DFT results

With PBEsol+D3(BJ), we obtain for In3AlGa2S2Se4 (Cm) (remark: doubtful: it includes the strain energy of another functional's geometry) a mixing energy relative to In3Ga3S2Se4 and In3Al3S2Se4 in the Cm structure of 4.598 meV per atom.